(100)-oriented ZrPS surface (space group P4/nmm), 7.1 Å slab by DFT (r2SCAN) → E_surf 1.01 J m⁻²
sodium zirconium titanium fluoride NaZr₂TiF₁₁ (space group C2/m), neutral interstitial Ti (Tiᵢ), 30-atom cell, chemical potentials of the pure elements by DFT-PBEsol → defect formation enthalpy ΔHf 2.92 eV
Y₆Ge₃Se₂Te (space group C2/m) by hybrid DFT (HSE06) → D(E) averaged from about 0.4 eV below to about 0.4 eV above EF 0.134 states/eV per atom
niobium silver tin carbide Nb₄AgSnC₂ (space group P6̄m2), (112̄0) face, 6.3 Å slab by hybrid DFT (HSE06) → D(E) averaged from about 0.2 eV below to about 0.2 eV above EF 0.457 states/eV per atom
Hf2TiS2Se4 (space group P3m1), neutral S-on-Se antisite (site 1 of 4), 36-atom cell, from the pure elements by TPSS (remark: doubtful: it includes the strain energy of another functional's geometry) → defect formation enthalpy ΔHf -0.20 eV
La₃ScZn₄ intermetallic (space group P4/mmm) by hybrid DFT (HSE06) → D(E) averaged from about 0.2 eV below to about 0.2 eV above EF 0.900 states/eV per atom
MnBiSe₂I (space group C2/m), Hf on the Bi site (HfBi), 1 in every 6 substituted by hybrid DFT (HSE06) (remark: not the ground state) → theoretical maximum bandgap in the neighbourhood of the Fermi energy 1.429 eV, net spin magnetization integrated over the cell 29 μB, maximum atom-resolved spin moment 4.560 μB
Pt₉Pd₂Au intermetallic (space group P4/mmm), Ni on the Pt site (NiPt) (site 3 of 4), 1 in every 36 substituted by r2SCAN+rVV10 → D(E) averaged from about 0.4 eV below to about 0.4 eV above EF 1.307 states/eV per atom, spin polarisation of the electronic states near the Fermi level -10.40 %, maximum atom-resolved spin moment 1.141 μB